First-principles data

1. adsorbed Cr(CO)6 on clean anatase-TiO2(101), molecular adsorbate, areal density 0.86 nm⁻²: rev-vdW-DF2//r²SCAN+rVV10 (remark: not checked against measurements) adsorption energy (negative if bound) -0.60 eV
2. Ti(NMe2)4 adsorbed on a free monolayer of WSe2, molecular adsorbate, areal density 0.66 nm⁻²: HSE06-D3//r²SCAN+rVV10 (remark: not checked against measurements) adsorption energy (negative if bound) -1.07 eV
3. CF2 on AlN(0001) terminated by a 3:1 mix of NH2 and NH3 on the top Al atoms, molecular adsorbate, areal density 1.00 nm⁻²: rev-vdW-DF2//r²SCAN+rVV10 (remark: not checked against measurements; the slab has an unscreened polarization field; at best metastable, as a reacted form is lower in r2SCAN+rVV10) adsorption energy (negative if bound) -0.24 eV
4. AlH2I on the Al-terminated (001) surface of θ-phase CuAl2: rev-vdW-DF2 (remark: this method missed its lab check) adsorption energy (negative if bound) -1.93 eV, formation energy (against Al(s), HI(g) and H2(g)) -1.98 eV